DFT results

Q: What does DFT (r2SCAN) give for AuHf23N12 (Pmm2)?
A: The density is 13.36 g/cm³, the energy above competing phases is 145 meV/atom, the cohesive energy is 7.01 eV/atom and the states at Fermi level is 0.32 per eV per atom.

Q: What does DFT (r2SCAN) give for α-zinc pyrovanadate?
A: The density is 3.95 g/cm³, the energy above competing phases is -20 meV/atom and the cohesive energy is 5.15 eV/atom.

Task: estimate the DFT (r2SCAN) result for Mn2Zn5 (C2/c).
Answer: density 7.33 g/cm³, energy above competing phases 41 meV/atom, cohesive energy 2.03 eV/atom and states at Fermi level 0.39 per eV per atom

Task: estimate the r2SCAN+rVV10 result for Cu2GaAlSe4 (I-4).
Answer: density 5.22 g/cm³, energy above competing phases 1 meV/atom and cohesive energy 3.88 eV/atom

Q: What does r2SCAN+rVV10 give for Ge4Se3S (P-1)?
A: The density is 5.04 g/cm³, the energy above competing phases is 31 meV/atom and the cohesive energy is 3.65 eV/atom.

Task: estimate the DFT (r2SCAN) result for Y2MoO6 (P212121).
Answer: density 5.30 g/cm³, energy above competing phases 37 meV/atom and cohesive energy 6.61 eV/atom

Task: estimate the r2SCAN+rVV10 result for K2MgTe2 (Ibam).
Answer: density 3.22 g/cm³, energy above competing phases -24 meV/atom and cohesive energy 2.97 eV/atom

Task: estimate the DFT (r2SCAN) result for SrIrGa3 (I4mm).
Answer: density 7.99 g/cm³, energy above competing phases 44 meV/atom, cohesive energy 4.05 eV/atom and states at Fermi level 0.47 per eV per atom

Q: What does hybrid DFT (HSE06) give for BaNd2CoO5 (Immm)?
A: The density is 6.99 g/cm³ and the energy above competing phases is -5 meV/atom.

Task: estimate the DFT (r2SCAN) result for Pt8Sn (I4/mmm).
Answer: density 19.75 g/cm³, energy above competing phases 5 meV/atom, cohesive energy 5.58 eV/atom and states at Fermi level 1.00 per eV per atom

Q: What does r2SCAN+U give for Mn2VO5 (C2/c)?
A: The density is 4.06 g/cm³ and the energy above competing phases is 35 meV/atom.

Task: estimate the r2SCAN+rVV10 result for SrAuAs (P63/mmc).
Answer: density 8.18 g/cm³, energy above competing phases -122 meV/atom, cohesive energy 3.99 eV/atom and states at Fermi level 0.03 per eV per atom

Task: estimate the r2SCAN+rVV10 result for antiperovskite Y3AlC.
Answer: density 4.38 g/cm³, energy above competing phases -92 meV/atom, cohesive energy 5.44 eV/atom and states at Fermi level 0.09 per eV per atom

Task: estimate the DFT (r2SCAN) result for KScHBP2O9 (P-1).
Answer: density 2.79 g/cm³, energy above competing phases -10 meV/atom and cohesive energy 5.70 eV/atom

Task: estimate the DFT (r2SCAN) result for Sc3Te4 (I4/mmm).
Answer: density 5.40 g/cm³, energy above competing phases 80 meV/atom, cohesive energy 4.39 eV/atom and states at Fermi level 0.36 per eV per atom

Task: estimate the r2SCAN+rVV10 result for CCPS (CuCrP2S6) (P21/c).
Answer: density 3.12 g/cm³, energy above competing phases -5 meV/atom and cohesive energy 3.85 eV/atom

Task: estimate the r2SCAN+rVV10 result for delafossite-type copper tantalum nitride.
Answer: density 9.20 g/cm³, energy above competing phases 142 meV/atom and cohesive energy 6.22 eV/atom

Task: estimate the DFT (r2SCAN) result for Pd3Ag2 (R-3m).
Answer: density 11.27 g/cm³, energy above competing phases 37 meV/atom, cohesive energy 3.63 eV/atom and states at Fermi level 0.72 per eV per atom

Q: What does DFT (r2SCAN) give for Ba12La7LuTi8Nb8O60 (P3m1)?
A: The density is 6.29 g/cm³, the energy above competing phases is 47 meV/atom and the cohesive energy is 6.65 eV/atom.

Task: estimate the DFT (r2SCAN) result for GaIr2O6 (P321).
Answer: density 9.95 g/cm³, energy above competing phases 74 meV/atom, cohesive energy 4.94 eV/atom and states at Fermi level 0.47 per eV per atom

Q: What does DFT (r2SCAN) give for Ba2PrGaS5 (Ima2)?
A: The density is 4.64 g/cm³ and the energy above competing phases is 14 meV/atom.

Q: What does DFT (r2SCAN) give for ThGa2 (P6/mmm)?
A: The density is 9.27 g/cm³, the energy above competing phases is 6 meV/atom, the cohesive energy is 4.61 eV/atom and the states at Fermi level is 0.19 per eV per atom.

Q: What does DFT (r2SCAN) give for Y3Sn4 (Cmcm)?
A: The density is 6.41 g/cm³, the energy above competing phases is 13 meV/atom, the cohesive energy is 4.38 eV/atom and the states at Fermi level is 0.32 per eV per atom.

Task: estimate the r2SCAN0 result for Ca8Pt7VF48 (R-3).
Answer: density 4.61 g/cm³ and energy above competing phases 0 meV/atom

Q: What does r2SCAN+rVV10 give for Be4Te3Se (P-4m2)?
A: The density is 4.92 g/cm³, the energy above competing phases is 28 meV/atom and the cohesive energy is 3.77 eV/atom.

Task: estimate the r2SCAN+rVV10 result for RbPN2 (I-42d).
Answer: density 4.61 g/cm³ and cohesive energy 4.21 eV/atom

Q: What does DFT (r2SCAN) give for Fe2MoAl (Fm-3m)?
A: The density is 7.52 g/cm³, the energy above competing phases is 99 meV/atom, the cohesive energy is 4.75 eV/atom and the states at Fermi level is 0.54 per eV per atom.

Q: What does DFT (r2SCAN) give for LaMn2B6 (Immm) (ISPIN = 1)?
A: The density is 6.22 g/cm³, the cohesive energy is 5.71 eV/atom and the states at Fermi level is 0.659 per eV per atom.

Task: estimate the DFT (r2SCAN) result for CeNiCu (C2/m).
Answer: density 8.30 g/cm³, energy above competing phases 58 meV/atom, cohesive energy 4.39 eV/atom and states at Fermi level 0.96 per eV per atom

Task: estimate the DFT (r2SCAN) result for Mg2ZnO3 (I4/mmm).
Answer: density 4.76 g/cm³, energy above competing phases 32 meV/atom and cohesive energy 4.73 eV/atom

Task: estimate the DFT (r2SCAN) result for La3InTe6 (Pnnm).
Answer: density 6.39 g/cm³, energy above competing phases 15 meV/atom and cohesive energy 4.30 eV/atom

Q: What does DFT (r2SCAN) give for MnPd4Al3 (R-3m)?
A: The density is 8.10 g/cm³, the energy above competing phases is 20 meV/atom, the cohesive energy is 4.61 eV/atom and the states at Fermi level is 0.32 per eV per atom.